First-principles data

[r2SCAN] Cs2MgH4 [I4/mmm], -0.8% uniaxial strain along [100]: calculated smallest direct gap = 3.730 eV
[PBEsol] BaMgS2 [Cmcm]: lowest optical phonon at the zone centre (negative if imaginary) = -48.54 cm⁻¹, mean electronic relative permittivity = 4.957, long-wavelength refractive index (mean over directions) = 2.226
[LDA] MgZn3Te3Se [Amm2]: electron effective mass = 0.08 electron masses
[WC] YAlB [Cmcm]: density of states within about 0.2 eV of the Fermi level = 0.546 states/eV per atom
[r²SCAN+D3(BJ)] Ga2Te2BrI [Cm], on the lattice of Al2Te2BrI: lowest optical phonon at the zone centre (negative if imaginary) = 32.58 cm⁻¹
[HISS] NaPbCl3 [Pm]: calculated band gap = 4.8 eV
[BEEF-vdW] Cs2Bi2O5 [P1], -2.25% uniaxial strain along [100]: calculated smallest direct gap = 1.585 eV
[PBEsol+SOC] AlSb [F-43m], -1% biaxial strain in the (111) plane: energy relative to the unstrained cell = 2.199 meV/atom, mean in-plane stress, positive in tension = -1.184 GPa
[HSE06] TiTaAlC [P63mc]: density of states within about 0.2 eV of the Fermi level = 0.268 states/eV per atom
[PBEsol] Rb3NaH4Po4 [Imm2]: volume = 31 Å³ per atom
[PBEsol+DMFT] VAu5 [Amm2]: largest lasting moment of a d shell in the paramagnet = 2.813 μB, largest instantaneous moment of a d shell = 3.134 μB
[HSE06] BaCuBSe3 [C2/m], at 2 GPa: lattice constant a = 11.70 Å, lattice constant b = 6.831 Å, lattice constant c = 7.985 Å, density = 5.229 g/cm³, mean distance to the nearest neighbour = 2.223 Å, shortest distance from Ba to its first shell of neighbours = 3.274 Å
[r2SCAN] Cd6Te3S2Se [Cm]: formation energy = -0.7 eV per atom
[GFN1-xTB (tight binding)] NaAg4Br5 [I4/mmm], -1.6% biaxial strain in the (001) plane (remark: without LO-TO splitting): highest zone-center phonon = 158 cm⁻¹
[PET-OMAD-S (machine-learned potential)] Pt2PdAu3 [P-3m1]: elastic Debye temperature = 200.7 K
[MACE-MPA-0 (machine-learned potential)] La3YAs4 [Cmmm], on the lattice of La3YSb4 (remark: without LO-TO splitting): highest zone-center phonon = 148 cm⁻¹
[PBEsol+DMFT] TiRh4Zn2Al [P4/mmm]: largest lasting moment of a d shell in the paramagnet = 0.052 μB, largest instantaneous moment of a d shell = 1.528 μB, mass enhancement of the quasiparticles = 1.109
[PBEsol] BaMnGe [P4/nmm], at 2 GPa: magnetic moment = 0.7 μB per atom
[HLE17] GaAlB2AsP3 [Pm]: hole mass (harmonic mean over directions) = 0.303 m_e
[PET-OMat-S (machine-learned potential)] Hg4STe3 [Cm]: volume = 34 Å³ per atom
[HSE06] Bi3O4Br [P4/mmm]: calculated band gap = 2.0 eV
[PET-OMat-S (machine-learned potential)] MgHgZn2Te4 [R3m] (remark: without LO-TO splitting): highest zone-center phonon = 258 cm⁻¹
[HSE06] Mn3Mg2STe4 [R3m] (remark: not the ground state): formation energy = -0.9 eV per atom
[HSE06] Cs2SnBrCl3I2 [Fmm2]: formation energy = -1.4 eV per atom